## scission of surface-bound CHCCCHCCO into surface-bound CHCCCHC and CO on Ir(100)
RPBE//rev-vdW-DF2 results
barrier height from the adsorbed reactant to the transition state: 0.58 eV

## product complex of the gas-phase protolysis Sc(Me-amd)Cp2 + HCl → ScCp2Cl + HMe-amd, singlet; HMe-amd: N,N'-dimethylacetamidine, Me-amd: N,N'-dimethylacetamidinate
ωB97X-D3(BJ) results
relative entropy at 298 K and 1 bar (vs. separated reactants): -170.3 J/(mol K)
net Hirshfeld charge on the first reactant moiety: 0.20 e